First-principles data

Formula  Space group  Functional  Remark  Magnetic moment per atom [μB/atom]
Sc3BaO5  Cmcm  r²SCAN  -  0.0
Na5C2N4  C2/m  r2SCAN+rVV10  -  0.0
Ca2TeSe  Pmmn  r2SCAN+rVV10  -  0.0
Au3Rh4Ti6  I4/mmm  r²SCAN  the magnetic order is undecided  0.3
Sr5Ge2Te2  Cmce  r2SCAN+rVV10  -  0.0
Ti9CuC6Sb2  C2/m  PBEsol  -  0.0
Sr2NaAsF10  Cmcm  r²SCAN  -  0.0
Ni2MgO3  Immm  HSE06  -  0.0
Ba7Ta6O21  P63/mmc  r2SCAN+rVV10  -  0.0
filled skutterudite Ru4PrAs12  -  r²SCAN  4f moments left out  0.0
ZrAgCsS3  Cmcm  r²SCAN  -  0.0
inverse trirutile WV2O6  -  r2SCAN+U  -  0.0
Na3Ge3TaSi2O14  P321  r²SCAN  -  0.0
Na2ThMoO6  Pna21  r²SCAN  -  0.0
α-LiGaO2  R-3m  r2SCAN+rVV10  -  0.0
PbBaRbF5  Cc  r2SCAN+U  -  0.0
Nd4Te3  I-43d  r2SCAN+rVV10  4f moments left out  0.0
half-Heusler BiNiMg  F-43m  r²SCAN  -  0.0
V2Sc2O7  Fd-3m  HSE06  -  0.2
VTlO3  Pnma  r²SCAN  -  0.0
AuMnS2  R-3m  r²SCAN  the magnetic order is undecided  1.0
NaB6  Pm-3m  r²SCAN  -  0.0
In5Zn3LiTe2Se9  C2  r2SCAN+rVV10  -  0.0
MgSiO3  P-1  PBE0  -  0.0